Task: estimate the HSE06 with spin-orbit coupling result for KAg2VS4 (I-42m).
Answer: E_g,dir − E_g (HSE06+SOC) 0.00 eV and decrease in the HSE06 bandgap on including SOC 0.00 eV

Q: What does HSE06 with spin-orbit coupling give for Cu3PSe4 (Pmn21)?
A: The E_g,dir − E_g (HSE06+SOC) is 0.00 eV and the decrease in the HSE06 bandgap on including SOC is 0.05 eV.

Task: estimate the HSE06 with spin-orbit coupling result for calcium cadmium antimonide (CaCd₂Sb₂) (P3̄m1).
Answer: E_g,dir − E_g (HSE06+SOC) 0.08 eV and decrease in the HSE06 bandgap on including SOC 0.25 eV

Task: estimate the HSE06 with spin-orbit coupling result for stannite Cu₂ZnSiTe₄.
Answer: E_g,dir − E_g (HSE06+SOC) 0.11 eV and decrease in the HSE06 bandgap on including SOC 0.23 eV

Q: What does HSE06 with spin-orbit coupling give for ordered Hf₀.₅Zr₀.₅SeS₂ (Pm)?
A: The E_g,dir − E_g (HSE06+SOC) is 0.32 eV and the decrease in the HSE06 bandgap on including SOC is 0.06 eV.

Q: What does HSE06 with spin-orbit coupling give for Ba₂La₃P₃H₄ (I4/mmm)?
A: The E_g,dir − E_g (HSE06+SOC) is 0.00 eV and the decrease in the HSE06 bandgap on including SOC is 0.06 eV.

Q: What does HSE06 with spin-orbit coupling give for thallium vanadium sulfide (TlVS₃) (Cmc2₁)?
A: The E_g,dir − E_g (HSE06+SOC) is 0.00 eV and the decrease in the HSE06 bandgap on including SOC is 0.01 eV.

Task: estimate the HSE06 with spin-orbit coupling result for silver gold bromide (AgAuBr₂) (Pccm).
Answer: E_g,dir − E_g (HSE06+SOC) 0.50 eV and decrease in the HSE06 bandgap on including SOC 0.06 eV

Q: What does HSE06 with spin-orbit coupling give for antifluorite rubidium oxide?
A: The E_g,dir − E_g (HSE06+SOC) is 0.66 eV and the decrease in the HSE06 bandgap on including SOC is 0.01 eV.

Task: estimate the HSE06 with spin-orbit coupling result for sodium palladium arsenide (Na₂PdAs₂) (Cmcm).
Answer: E_g,dir − E_g (HSE06+SOC) 0.21 eV and decrease in the HSE06 bandgap on including SOC 0.00 eV

Q: What does HSE06 with spin-orbit coupling give for ordered ReSe₀.₅S₁.₅ (P1̄)?
A: The E_g,dir − E_g (HSE06+SOC) is 0.00 eV and the decrease in the HSE06 bandgap on including SOC is 0.21 eV.

Task: estimate the HSE06 with spin-orbit coupling result for Pb₂GeS₄ (P2₁).
Answer: E_g,dir − E_g (HSE06+SOC) 0.21 eV and decrease in the HSE06 bandgap on including SOC 0.38 eV